Simulation summary

Co$_2$Nb (P6$_3$/mmc), biaxially strained by -1.5% in the (10$\bar{1}$0) plane | r2SCAN | magnetization M: 1.25 μB/atom
H4CoNBr3 (P63) | r2SCAN-L | magnetization M: 0.33 μB/atom